Simulation summary

1. BiI3-type CrCl₃: r²SCAN+U crystallographic density Dx 2.78 g cm⁻³, E_hull (compound itself excluded from the hull) -294 meV/atom [experiment: CrCl3 (phase not stated): density = 2.8 g/cm³]
2. LiAuO₂ in P4₂/mmc: r²SCAN crystallographic density Dx 8.39 g cm⁻³, E_hull (compound itself excluded from the hull) -88 meV/atom, cohesive energy Ec 3.69 eV per atom
3. Li₅Mg₄SiAs₃ in P-43m: r²SCAN crystallographic density Dx 2.63 g cm⁻³, E_hull (compound itself excluded from the hull) 57 meV/atom, cohesive energy Ec 2.81 eV per atom
4. DyPdPtIn in R-3m: GGA-PBE crystallographic density Dx 12.21 g cm⁻³, density of states at the Fermi energy 0.50 per eV per atom
5. TaReTe₄ in Pmma: r²SCAN+rVV10 crystallographic density Dx 9.28 g cm⁻³, cohesive energy Ec 4.64 eV per atom
6. ThHBr in R-3m: r²SCAN+rVV10 crystallographic density Dx 8.07 g cm⁻³, E_hull (compound itself excluded from the hull) 22 meV/atom, cohesive energy Ec 4.51 eV per atom, density of states at the Fermi energy 0.36 per eV per atom
7. CuCrSe₂ in R3m: r²SCAN+rVV10 crystallographic density Dx 6.03 g cm⁻³, E_hull (compound itself excluded from the hull) 42 meV/atom, cohesive energy Ec 3.90 eV per atom
8. Al₃BO₆ in Pmn2₁: r²SCAN+U crystallographic density Dx 3.73 g cm⁻³